Formula	Space group	experiment	Method	Remark	Formation energy [eV/atom]
AlIn2MgCa	I-4m2	-	optB88-vdW	-	-0.27
Cu3Pt2Co2	C2/m	-	PBEsol	-	0.02
CrMn8	I4/mmm	-	PBEsol	-	0.03
BiSnAu2	P-6m2	-	PET-OMat-S (machine-learned potential)	-	-0.10
Cr4W5	I4/mmm	-	SCAN	doubtful: it includes the strain energy of another functional's geometry	0.07
IrCuLa2As2O2	P-4m2	-	PBEsol	-	-1.82
MoTaTe4	Amm2	-	rev-vdW-DF2	-	-0.27
SnAuBa	P-6m2	-	HSE06	doubtful: it includes the strain energy of another functional's geometry	-0.71
Sc3InTe6	R3m	-	BLYP	doubtful: it includes the strain energy of another functional's geometry	-0.98
SnCo4Sc2Ge	P4/nmm	-	PET-OMat-S (machine-learned potential)	-	-0.43
GaAgPd4	Cmmm	-	r2SCAN+rVV10	-	-0.31
Cd4BeSe3Te2	Imm2	-	SevenNet-l3i5 (machine-learned potential)	-	-0.53
In3CdCo4	P4/mmm	-	LDA	doubtful: it includes the strain energy of another functional's geometry	0.11
V2Re2C3	C2/m	-	AM05	doubtful: it includes the strain energy of another functional's geometry	-0.14
AlB4Sb3P2	Fmm2	-	r2SCAN	doubtful: it includes the strain energy of another functional's geometry	0.57
Al4GaPSb4	R3m	-	MACE-MPA-0 (machine-learned potential)	-	-0.20
RuZr6TeSe	P-6	-	PET-OMat-S (machine-learned potential)	-	-0.63
K3NbO2SeS	Cmm2	-	HSE06	-	-1.83
VTaNb2Ge2	Immm	-	MACE-MPA-0 (machine-learned potential)	-	-0.41
CdPb5Se3Te3	P3m1	-	r2SCAN	-	-0.57
AgCo4WNb2	Pmmm	-	TM	doubtful: it includes the strain energy of another functional's geometry	0.17
In2CuAgS4	Ama2	-	r2SCAN	-	-0.57
cassiterite (tin dioxide)	-	formation enthalpy = -580.7 kJ/mol (tetragonal, 298 K)	HSE06	-	-1.73
SnBaLi2STeSe2	Cm	-	r2SCAN	-	-1.31